Computed values

We ran r2SCAN+rVV10 on Na2MgCl4 (sodium magnesium chloride) [Fd-3m] and found that its density is 2.12 g/cm³, its decomposition energy (negative if stable) is 39 meV per atom and its cohesive energy per atom is 3.48 eV atom⁻¹.
We ran r2SCAN+rVV10 on a BN2SbSr3(111) slab [Pm-3m] (remark: may be polar) and found that its surface energy σ is 1.09 J/m².
When AsCa3CsSi [P-421m] is calculated with r2SCAN, the degree of elongation of the equilibrium particle shape is 1, the flatness of the Wulff polyhedron is 4.04, the percentage area of the main crystallographic form in the equilibrium habit is 61 %, the ⟨γ⟩_Wulff is 0.30 J/m² and the E_form (5 nm NP) is -0.643 eV atom⁻¹.
When the (201) surface of Ta2TcB2 [P4/mbm] is calculated with RPBE, the DFT-RPBE adsorption energy E_ad of molecularly adsorbed N2 is -0.41 eV.
We ran HSE06 on Cu2LiPS4 [Pmn21] and found that its calculated electronic band gap is 2.77 eV.
When Sc4SeTe3 [Cmmm] is calculated with r2SCAN, the B_0 is 71 GPa.
When Sr2IrTaO6 [P21/c] is calculated with r2SCAN, the volume per atom is 12.6 A^3/atom.
When Cs2CdSe2 (cesium cadmium selenide) [Ibam] is calculated with HSE06, the calculated E_g (direct) is 3.01 eV and the calculated E_g^SOC is 2.87 eV.
We ran r2SCAN+rVV10 on a neutral vacant Bi site in sodium bismuth disulfide (NaBiS2) [Fd-3m] (Bi-rich chemical potentials) and found that its formation energy E_f is 3.95 eV.
When LaBe3H9 (lanthanum beryllium hydride) [P1] is calculated with r2SCAN, the enthalpy of formation is -0.25 eV atom⁻¹.
We ran r2SCAN on Sr3Sn2O7 (strontium tin oxide) [Cmcm] and found that its total magnetic moment per atom is 0.00 μ_B/atom.
We ran r2SCAN+U on NaTi7V7O24(SO4) [P1] and found that its enthalpy of formation is -2.71 eV atom⁻¹.
We ran r2SCAN+rVV10 on K12Cd5BeTe11 [P1] and found that its density is 3.76 g/cm³, its decomposition energy (negative if stable) is 60 meV per atom and its cohesive energy per atom is 2.65 eV atom⁻¹.
When intermetallic MnCo4Sn [F-43m] is calculated with r2SCAN, the calculated electronic band gap is 0.00 eV.
When Al4AsP3 [P-43m] is calculated with r2SCAN, the elastic shear modulus is 49.9 GPa and the E is 125 GPa.
When a (100) slab of GaAl3P4 (gallium aluminum phosphide) [P21/c] (against: water) is calculated with band alignment (HSE06, as a correction to r2SCAN+rVV10), the height of the HSE06 conduction band edge above the water reduction level at pH 7 is 0.64 eV, the HSE06 driving force for water oxidation at pH 7 is 0.71 eV and the limiting overpotential available for splitting neutral water on the most stable crystal face at the HSE06 level is 0.64 eV.
We ran r2SCAN on CsPd2As2 (cesium palladium arsenide) [Pnma] and found that its volume per atom is 28.9 A^3/atom.
When Lu2Nb3N (lutetium niobium nitride) [P4/nmm] is calculated with r2SCAN, the volume per atom is 18.0 A^3/atom.
We ran r2SCAN on Al20BaNa2NiO35Ti [P-1] and found that its volume per atom is 10.4 A^3/atom.
When As2Mg4Te3Zn2 [P63/mmc] is calculated with HSE06, the calculated electronic band gap is 1.30 eV.
We ran r2SCAN on 3R-copper indium oxide (elements: metals) and found that its minimum site-exchange energy of two unlike atoms is 2.40 eV.
When HgCd2ZnO4 (mercury cadmium zinc oxide) [I-4] is calculated with HSE06, the calculated electronic band gap is 0.63 eV.
When the (100) surface of NaSr5Mn6O18 [Cmc21] is calculated with r2SCAN, the surface energy σ is 0.96 J/m².
We ran r2SCAN on Ca2O7SbTa [Imma] and found that its B_0 is 156 GPa.